Calculated properties

Q: What does r2SCAN+rVV10 give for the reaction O-H* + TiBr4 → O-TiBr3* + HBr (first ligand exchange) on α-cristobalite SiO2(101) with 4.9 single silanols per nm² (1.63 nm² cell) (remark: this method missed its lab check on barriers)?
A: The activation barrier (from the adsorbed state) is 0.66 eV, the transition-state energy (relative to the separated reactants) is -0.03 eV, the reverse barrier (from the adsorbed products) is 0.63 eV and the overall barrier (largest rise from any state to a later one, desorption included) is 0.66 eV.

Q: What does r²SCAN give for interstitial F (F(i)) in cubic In2O3 (defect charge of -1)?
A: The distance from F to O (the 4th to 6th nearest O) is 2.55 Å and the stretching force constant between F and O (the 4th to 6th nearest O) is 3.3 eV/Å².

Task: estimate the a collision-limit estimate on ωB97M-V//PBE0-D3(BJ) with Lindemann falloff result for the gas-phase reaction SiH2Cl2 → SiH2Cl + Cl (remark: not checked against measurements).
Answer: log10 of an upper bound on the rate constant in s⁻¹ (300 °C, in 100 Pa of N2) -27.2

Q: What does PBEsol on HSE06 geometries give for a vacant N site (Va(N)) in sinoite (Si2N2O) (charge 0, spin 1/2, about C1 symmetry, nucleus: Si with 1 O at 1.62 Å and 3 N at 1.72 to 1.73 Å, 3.04 Å from the atom with the most spin) (remark: a lower, rearranged state exists; the state is in doubt; the isotropic part lacks core polarization)?
A: The isotropic ²⁹Si hyperfine coupling a is -28.8 MHz and the axial ²⁹Si hyperfine coupling b (A∥ = a + 2b) is -1.78 MHz.